Computed values

tetragonal As2 Ba1 Os1 Pd1 [I4/mmm, No. 139]
functional: PBE
formation enthalpy: -0.55 eV atom⁻¹

monoclinic Ge1 Na1 O5 V1 [Cc, No. 9]
functional: r2SCAN
formation enthalpy: -2.19 eV atom⁻¹

cubic Ni4 Sc1 Sn1 [F4̄3m, No. 216]
functional: r2SCAN
formation enthalpy: -0.38 eV atom⁻¹

La2Co3Ge5 [Ibam], no spin
functional: PBE
formation enthalpy: -0.58 eV atom⁻¹

inverse Heusler Mn2RhGa [F-43m]
functional: r2SCAN
formation enthalpy: -0.43 eV atom⁻¹

orthorhombic Ag2 Ge1 K2 S4 [I222, No. 23]
functional: HSE06
formation enthalpy: -0.71 eV atom⁻¹

cubic Be4 Fe1 Si1 [F4̄3m, No. 216]
functional: PBE
formation enthalpy: -0.24 eV atom⁻¹

hexagonal lithium perrhenate [P6₄22, No. 181]
functional: PBE
formation enthalpy: -1.93 eV atom⁻¹
expt.: LiReO4 (phase not stated): formation enthalpy = -253.4 kcal/mol (298 K)

orthorhombic B1 Be1 Co1 [Fdd2, No. 43]
functional: r2SCAN
formation enthalpy: -0.14 eV atom⁻¹

trigonal Au3 K1 Po2 [P3̄m1, No. 164]
functional: r²SCAN+rVV10
formation enthalpy: -0.18 eV atom⁻¹

RbNi3O4 [P4/mmm]
functional: r²SCAN+rVV10
formation enthalpy: -1.09 eV atom⁻¹

triclinic F3 Mo7 Rb3 S14 [P1̄, No. 2]
functional: r2SCAN
formation enthalpy: -1.36 eV atom⁻¹

rhombohedral Al1 Hf1 N3 Zn1 [R3m, No. 160]
functional: r2SCAN
formation enthalpy: -1.31 eV atom⁻¹

tetragonal Ga1 Nb6 Zr3 [P4mm, No. 99]
functional: PBE
formation enthalpy: -0.09 eV atom⁻¹

tetragonal Ba4 Bi3 O12 Pb1 [P4/m, No. 83]
functional: r2SCAN
formation enthalpy: -1.97 eV atom⁻¹

orthorhombic H6 Hf1 Mg1 Ni2 [Amm2, No. 38]
functional: r2SCAN
formation enthalpy: -0.29 eV atom⁻¹

cubic Mn1 Mo1 [Pm3̄m, No. 221]
functional: r2SCAN
formation enthalpy: 0.23 eV atom⁻¹

La4Pt3As2Te2 [Imm2]
functional: PBE
formation enthalpy: -1.31 eV atom⁻¹

tetragonal rubidium hexaiodostannate [P4/mnc, No. 128]
functional: PBE
formation enthalpy: -0.88 eV atom⁻¹

defect chalcopyrite HgIn₂Te₄
functional: r²SCAN+rVV10
formation enthalpy: -0.38 eV atom⁻¹

monoclinic H2 Na1 O4 Sb1 [P2₁/c, No. 14]
functional: r²SCAN+rVV10
formation enthalpy: -1.54 eV atom⁻¹

orthorhombic Ba1 Ru2 Sn2 [Fddd, No. 70]
functional: r2SCAN
formation enthalpy: -0.27 eV atom⁻¹

tetragonal strontium hexafluorozirconate [P4₂/m, No. 84]
functional: r2SCAN
formation enthalpy: -4.12 eV atom⁻¹

orthorhombic Cl3 Eu1 Li1 [Pnma, No. 62]
functional: r2SCAN
formation enthalpy: -2.48 eV atom⁻¹

CsSH [Pmc21]
functional: r2SCAN
formation enthalpy: -0.94 eV atom⁻¹
expt.: CsSH (Pm-3m): formation enthalpy = -263 kJ/mol (298 K)

monoclinic F14 Mg3 Zr2 [C2/m, No. 12]
functional: r2SCAN
formation enthalpy: -3.87 eV atom⁻¹

cubic Mg6 O8 Rh1 [Fm3̄m, No. 225]
functional: r2SCAN
formation enthalpy: -2.54 eV atom⁻¹

Ag2TiF8 [P-1]
functional: r²SCAN+U
formation enthalpy: -2.33 eV atom⁻¹

triclinic Li4 Mo5 O10 [P1̄, No. 2]
functional: r²SCAN+U
formation enthalpy: -2.01 eV atom⁻¹

NiVTe2 [Pmna]
functional: r²SCAN+rVV10
formation enthalpy: -0.41 eV atom⁻¹

ScCr(BO3)2 [R-3]
functional: r2SCAN
formation enthalpy: -2.90 eV atom⁻¹

hexagonal niobium pentabromide [P6₃/mmc, No. 194]
functional: HSE06+D3
formation enthalpy: -0.84 eV atom⁻¹
expt.: NbBr5 (monoclinic): formation enthalpy = -556 kJ/mol, or -0.96 eV/atom (298 K)